Calculations on the Ga_Al× defect in BeGaAlTe4 (beryllium gallium aluminum telluride) (space group I-4, tetragonal) (35-atom host supercell, chemical potentials taken from the elemental phases) with r²SCAN yield a formation energy of 0.36 eV.
With HSE06, we obtain for a neutral Sn-on-Te antisite (site 3 of 3) in Sn4GeTe5 (space group C2/m) (30-atom cell, from the pure elements) (remark: doubtful: it includes the strain energy of another functional's geometry) a formation energy of 1.41 eV.
With PBEsol, we obtain for a neutral Ni vacancy in TaNi2Al3 (space group P4/mmm) (24-atom cell, from the pure elements) a formation energy of 1.21 eV.
With r²SCAN+SOC, we obtain for a neutral Se vacancy in a sheet of NiSe2 (36-atom cell, Se-rich) (remark: doubtful: it includes the strain energy of another functional's geometry) a formation energy of 0.81 eV.
Calculations on a neutral Rh vacancy in Rh2CuAl8 (space group C2/m) (33-atom cell, from the pure elements) with vdW-DF2 (remark: doubtful: it includes the strain energy of another functional's geometry) yield a formation energy of 3.17 eV.
Calculations on the V_Cr× defect in CrRu5Si4 (chromium ruthenium silicide) (space group P4/mmm, tetragonal) (40-atom host supercell, chemical potentials taken from the elemental phases) with r²SCAN+rVV10 (remark: not the ground state; doubtful: it includes the strain energy of another functional's geometry) yield a formation energy of 1.61 eV.
With HSE06, we obtain for a neutral Nb-on-Pt antisite in Nb4Pt (space group Fmmm) (35-atom cell, Nb-rich) (remark: doubtful: it includes the strain energy of another functional's geometry) a formation energy of -0.26 eV.
Calculations on a neutral H interstitial in CuCr2O4 (space group Fd-3m) (28-atom cell, from the pure elements) with r²SCAN yield a formation energy of -0.10 eV.
With PBEsol, we obtain for the V_Se× defect (4-fold site) in In2Se5 (indium selenide) (space group I4/m, tetragonal) (28-atom supercell, In-rich conditions) (remark: doubtful) a formation energy of 1.38 eV.
Calculations on the Pb_i× defect in Sn2Pb6Se3Te5 (space group Amm2, orthorhombic) (32-atom host supercell, chemical potentials taken from the elemental phases) with r²SCAN yield a formation energy of 2.37 eV.
Calculations on the V_W× defect in ZnWF6 (zinc tungsten fluoride) (space group R-3, rhombohedral) (32-atom host supercell, chemical potentials taken from the elemental phases) with r²SCAN+SOC yield a formation energy of 2.24 eV.
Calculations on the V_La× defect in La4AgGa intermetallic (space group P4/mcc, tetragonal) (24-atom host supercell, chemical potentials taken from the elemental phases) with OFR2 (remark: doubtful: it includes the strain energy of another functional's geometry) yield a formation energy of 1.72 eV.